Calculated properties

VGe3 [Pm-3n], neutral V vacancy, 32-atom cell by r2SCAN → D(E) averaged from about 0.4 eV below to about 0.4 eV above E_F 0.508 states/eV per atom, spin polarisation of the electronic states near the Fermi level -1.87 %, total magnetization of the cell 13.54 μB, highest spin magnetic moment among all atomic sites 1.791 μB
B5N3As2 [R3m], Sn atom occupying an As lattice site (site 2 of 2), Sn doping level: 25% by LAK → D(E) averaged from about 0.4 eV below to about 0.4 eV above E_F 0.104 states/eV per atom
Ge2SiC [P3m1], neutral C self-interstitial, 36 atoms per supercell by LDA → D(E) averaged from about 0.4 eV below to about 0.4 eV above E_F 0.227 states/eV per atom
NbSiC2 [R3m], Al atom occupying a Si lattice site, Al doping level: 14.3% by r2SCAN → D(E) averaged from about 0.4 eV below to about 0.4 eV above E_F 0.357 states/eV per atom
ordered Hf0.5Zr0.5W2 [F-43m] by PBE → D(E) averaged from about 0.4 eV below to about 0.4 eV above E_F 0.470 states/eV per atom
B2 CoFe by MS2 (remark: doubtful) → D(E) averaged from about 0.4 eV below to about 0.4 eV above E_F 0.480 states/eV per atom, spin polarisation of the electronic states near the Fermi level -42.41 %
ZnNi2O4 [Fd-3m] by PBE → D(E) averaged from about 0.4 eV below to about 0.4 eV above E_F 0.519 states/eV per atom, spin polarisation of the electronic states near the Fermi level 88.96 %, highest spin magnetic moment among all atomic sites 0.786 μB
AuCuSn2 [P3m1], Zn substituting for Cu (site 3 of 3), 1 in 9 by PBEsol (remark: doubtful) → D(E) averaged from about 0.4 eV below to about 0.4 eV above E_F 0.318 states/eV per atom
Ba3ZrRu2O9 [P63/mmc], neutral O vacancy (next to 2 Ru), 30-atom cell by PW91 → D(E) averaged from about 0.4 eV below to about 0.4 eV above E_F 0.463 states/eV per atom
Ta3Mn3Sb2 [Pmm2], neutral Mn vacancy defect (14-fold site), 32 atoms per supercell by PBE → D(E) averaged from about 0.4 eV below to about 0.4 eV above E_F 0.785 states/eV per atom, spin polarisation of the electronic states near the Fermi level 7.64 %, total magnetization of the cell 20.26 μB, highest spin magnetic moment among all atomic sites 2.447 μB
Ta2NbN3 [P-6], neutral Ta-on-Nb antisite defect, 36 atoms per supercell by LDA → D(E) averaged from about 0.4 eV below to about 0.4 eV above E_F 0.114 states/eV per atom
Nb4C5 [I4/m] by r2SCAN → D(E) averaged from about 0.4 eV below to about 0.4 eV above E_F 0.373 states/eV per atom
AuCu3-type LaPd3, neutral La vacancy defect, 32 atoms per supercell by r2SCAN (remark: doubtful) → D(E) averaged from about 0.4 eV below to about 0.4 eV above E_F 0.398 states/eV per atom
TiSn3Se8 [P2/m] by PBE+D3(BJ) → D(E) averaged from about 0.4 eV below to about 0.4 eV above E_F 0.371 states/eV per atom
Ti7WC4 [R3m], neutral C vacancy defect (next to 5 Ti and 1 W), 24 atoms per supercell by optB88-vdW → D(E) averaged from about 0.4 eV below to about 0.4 eV above E_F 0.744 states/eV per atom
Hf4C3N [Pm-3m], neutral O interstitial, 32 atoms per supercell by r2SCAN → D(E) averaged from about 0.4 eV below to about 0.4 eV above E_F 0.151 states/eV per atom
rock-salt TiC [Fm-3m], N substituting for C, 1 in 27 by PBE → D(E) averaged from about 0.4 eV below to about 0.4 eV above E_F 0.160 states/eV per atom
LiLaInGa5 [P4/mmm] by PBE → D(E) averaged from about 0.4 eV below to about 0.4 eV above E_F 0.411 states/eV per atom
ThAl3 [P6_3/mmc], neutral Al vacancy defect, 24 atoms per supercell by r2SCAN → D(E) averaged from about 0.4 eV below to about 0.4 eV above E_F 0.419 states/eV per atom
TiVCu3In3 [P4mm], neutral Ti vacancy defect, 32 atoms per supercell by SCAN → D(E) averaged from about 0.4 eV below to about 0.4 eV above E_F 0.595 states/eV per atom, spin polarisation of the electronic states near the Fermi level 7.90 %, total magnetization of the cell 7.801 μB, highest spin magnetic moment among all atomic sites 2.285 μB
Li2PdPt2SN8 [C2/m] by r2SCAN → D(E) averaged from about 0.4 eV below to about 0.4 eV above E_F 0.534 states/eV per atom, formation energy referenced to the R-3m phases of Li2Pd3SN8 and Li2Pt3SN8 -7.868 meV atom⁻¹
WVS4 [P-6m2], P atom occupying a S lattice site (next to 3 W), P doping level: 25% by PBE → D(E) averaged from about 0.4 eV below to about 0.4 eV above E_F 0.631 states/eV per atom, spin polarisation of the electronic states near the Fermi level -10.51 %, total magnetization of the cell 0.814 μB, highest spin magnetic moment among all atomic sites 0.670 μB
TaMoSTe3 [P3m1] by LDA (remark: doubtful) → D(E) averaged from about 0.4 eV below to about 0.4 eV above E_F 0.495 states/eV per atom
CoCuInSb [Pmn2_1], Hg atom occupying an In lattice site, 1 out of 8 by PBE → D(E) averaged from about 0.4 eV below to about 0.4 eV above E_F 0.619 states/eV per atom
Ga6N5P [P3m1] by PBEsol → D(E) averaged from about 0.4 eV below to about 0.4 eV above E_F 0.059 states/eV per atom
Fe4Co3Pt [P4/mmm] by optB88-vdW → D(E) averaged from about 0.4 eV below to about 0.4 eV above E_F 0.991 states/eV per atom, spin polarisation of the electronic states near the Fermi level -68.03 %, highest spin magnetic moment among all atomic sites 2.777 μB
ordered PtS0.5Te0.5Se [P3m1] by PBE+D3(BJ) → D(E) averaged from about 0.4 eV below to about 0.4 eV above E_F 0.312 states/eV per atom, formation energy referenced to the P3m1 phases of Pt2SSe3 and Pt2STe3 21.64 meV atom⁻¹
TiMoS2Te2 [P-6m2] by LDA → D(E) averaged from about 0.4 eV below to about 0.4 eV above E_F 0.623 states/eV per atom, highest spin magnetic moment among all atomic sites 0.005 μB
TaWO4 [Cmmm] by LDA (remark: doubtful: the cell's symmetry or starting geometry may have kept it from a lower structure) → D(E) averaged from about 0.4 eV below to about 0.4 eV above E_F 0.407 states/eV per atom
Ti3PtSi4 [Pm], Al atom occupying a Si lattice site (site 2 of 4), Al doping level: 12.5% by PBE → D(E) averaged from about 0.4 eV below to about 0.4 eV above E_F 0.571 states/eV per atom
ordered W0.75Mo0.25Ge0.25Si1.75 [I4mm], neutral Ge-on-W antisite defect (next to 2 Ge and 8 Si), 24 atoms per supercell by r2SCAN → D(E) averaged from about 0.4 eV below to about 0.4 eV above E_F 0.282 states/eV per atom
Hf4Sc2FeSb2 [Amm2] by PBE → D(E) averaged from about 0.4 eV below to about 0.4 eV above E_F 0.886 states/eV per atom, formation energy referenced to the P-62m phases of Sc6FeSb2 and Hf6FeSb2 61.62 meV atom⁻¹